Computed values

According to hybrid DFT (HSE06), Mg3ZnO4 (R-3m, no. 166) (remark: doubtful: it includes the strain energy of another functional's geometry) has an energy relative to the Pm-3m structure of 1.68 meV/atom.
According to DFT (PBEsol), KTaO3 (Pm-3m, no. 221) (relaxed from P4mm) has an energy relative to the Pm-3m structure of 0.00 meV/atom.
According to MACE-MPA-0 (machine-learned potential), Ni3Si (P63/mmc, no. 194) has an energy relative to the Pm-3m structure of 26.38 meV/atom.
At the optB88-vdW level, Pd3Au (I4/mmm, no. 139) shows an energy relative to the Pm-3m structure of 1.81 meV/atom.
At the PET-OMat-S (machine-learned potential) level, Ti3In (Pmmn, no. 59) shows an energy relative to the Pm-3m structure of 2.99 meV/atom.
At the LDA (VWN) level, PtPd3 (I4/mmm, no. 139) (remark: doubtful: it includes the strain energy of another functional's geometry) shows an energy relative to the Pm-3m structure of 6.24 meV/atom.
According to HISS, Sc3GaO (P63/mmc, no. 194) (remark: doubtful: it includes the strain energy of another functional's geometry) has an energy relative to the Pm-3m structure of 6.60 meV/atom.
At the SevenNet-l3i5 (machine-learned potential) level, RhPt3 (P4/mmm, no. 123) shows an energy relative to the Pm-3m structure of 18.25 meV/atom.
At the LDA (VWN) level, PdAg3 (P63/mmc, no. 194) (remark: doubtful: it includes the strain energy of another functional's geometry) shows an energy relative to the Pm-3m structure of 7.51 meV/atom.